DFT results

At the RPA@r²SCAN level, Ti2Nb2WRu3 (space group P4mm) (P4mm order with 33% unlike pairs) shows a ΔE relative to the P4mm ordered structure (17% unlike pairs) of -12.57 meV atom⁻¹.